[PET-OMat-S (machine-learned potential)] Mg2Rh3In(110) in P4/mmm, 4.4 Å slab: γ_surf = 1.3 J/m2
[N12] GaB2P3 in Imm2, (100) surface, 5.1 Å film (remark: doubtful: it includes the strain energy of another functional's geometry): γ_surf = 1.2 J/m2